First-principles data

DFT-r2SCAN run on VGeP (I4mm) finished: volume = 13.4 A^3/atom